Q: What does TASK give for B₅N₃Sb₂ (space group Imm2, orthorhombic)?
A: The density of states within about 0.2 eV of the Fermi level is 0.126 states/eV per atom.

Q: What does r2SCAN give for YZrLi2 (space group Fm-3m) (on the lattice of YZrZn2)?
A: The electron-phonon coupling constant λ is 0.601 and the electrons' mean free path at 300 K is 2.269 nm.

Task: estimate the PBEsol result for FrTl₂NbS₄ (space group I4̄2m, tetragonal).
Answer: lowest optical phonon at the zone centre (negative if imaginary) 24.20 cm⁻¹, mean electronic relative permittivity 5.828, long-wavelength refractive index (mean over directions) 2.414 and birefringence (extraordinary less ordinary index) -0.389

Q: What does MS1 give for NbRuB (space group P6̄2m, hexagonal) (remark: doubtful: it includes the strain energy of another functional's geometry)?
A: The formation energy is -0.5 eV per atom.

Q: What does LDA give for YCuZnAl2 (space group I4mm)?
A: The formation energy is -0.5 eV per atom.

Q: What does AM05 give for Pt5SiAs (space group P4/mmm)?
A: The density of states within about 0.2 eV of the Fermi level is 0.548 states/eV per atom.

Task: estimate the PBEsol result for SrGeF₆ (space group R3̄m, rhombohedral) (remark: without LO-TO splitting).
Answer: highest zone-center phonon frequency 633 cm⁻¹

Q: What does r2SCAN give for ZrTi₂Co₆Sn₃ (space group Immm, orthorhombic)?
A: The net magnetic moment is 0.5 μB per atom.

Q: What does MACE-MPA-0 (machine-learned potential) give for LiSr₂AgSb₂ (space group P6̄m2, hexagonal)?
A: The shear modulus (Hill average) is 26.81 GPa, the Young's modulus (Hill average) is 65.04 GPa, the elastic constant C11 is 84.00 GPa, the elastic constant C12 is 22.96 GPa, the elastic constant C13 is 22.14 GPa and the elastic constant C33 is 48.62 GPa.

Task: estimate the LDA result for Au (space group R3̄m, rhombohedral) (remark: doubtful: it includes the strain energy of another functional's geometry).
Answer: energy relative to the fcc structure 0.50 meV/atom

Q: What does PET-OMAD-S+D3(BJ) (machine-learned potential) give for Li₂HgBr₄ (space group I4̄2m, tetragonal) (at p = 0.5 GPa)?
A: The volume is 25 Å³ per atom.

Task: estimate the PBEsol result for CdZn6Te7 (space group R3m).
Answer: hole mass (harmonic mean over directions) 0.263 m_e